Simulation summary

r2SCAN+rVV10 run on vacuum-separated HfO₂ (110) slab containing 6 cation planes and constructed from the tetragonal structure (space group P42/nmc), orientation given for a 3.6 × 3.6 × 5.2 Å bulk cell, each surface carrying 1 adsorbed NH₃ per 26 Å² (remark: not checked against measurements) finished: energy of the crystal that it was cut from relative to the bulk monoclinic (P21/c) phase = 127.8 meV per cation
r2SCAN on r2SCAN+rVV10 geometries run on substrate-free ZrO₂ film with a thickness of 8 cation layers, cut parallel to the (101) plane of the polar Pca21 crystal, polar along c, unpassivated, lateral cell optimized, areas and face polarities as cut (remark: not checked against measurements) finished: energy of the crystal that it was cut from relative to the bulk monoclinic (P21/c) phase = 50.0 meV per cation
r2SCAN on r2SCAN+rVV10 geometries run on vacuum-separated Hf₀.₅Zr₀.₅O₂ (001) slab containing 2 cation layers and constructed from the monoclinic structure (space group P21/c), Hf and Zr occupying alternate planes, relaxed in-plane cell vectors, as-cleaved areas used, adsorbate-free (remark: not checked against measurements) finished: energy of the crystal that it was cut from relative to the bulk monoclinic (P21/c) phase = 0.3 meV per cation